Computed values

CuAu-ordered Al0.5Ga0.5N (P-4m2, tetragonal), (1+1) SL / GGA-PBE / harmonic mean of the directional hole effective masses: 0.484 m0
tetragonal ordered SrSe0.5S0.5 (P4/mmm, tetragonal), (3+3) SL / GGA-PBE / harmonic mean of the directional hole effective masses: 0.500 m0
trigonal Al2O8SbV (P3m1, trigonal), (1+1) SL / optB88-vdW (remark: doubtful) / harmonic mean of the directional hole effective masses: 2.317 m0
AlGaAsP (Pmm2), 2 + 2 superlattice / PBE+D3 / harmonic mean of the directional hole effective masses: 0.212 m0
monoclinic Mg2S3SeZn2 (Cm, monoclinic), (4+4) SL / r²SCAN (remark: doubtful) / harmonic mean of the directional hole effective masses: 0.619 m0
NaLiTaNbO6 (R3), 1 + 1 superlattice / r²SCAN / harmonic mean of the directional hole effective masses: 2.850 m0
Cd2MgZnO4 (P-4m2), 1 + 1 superlattice / GGA-PBEsol / harmonic mean of the directional hole effective masses: 0.298 m0 / modulus of rigidity (Hill average): 26.89 GPa / Hill Young's modulus EH: 74.94 GPa / C11: 168.4 GPa / C12: 70.62 GPa / C13: 109.4 GPa
hexagonal ordered Hg0.5Zn0.5S (P6_3mc, hexagonal) / GGA-PBEsol / harmonic mean of the directional hole effective masses: 0.163 m0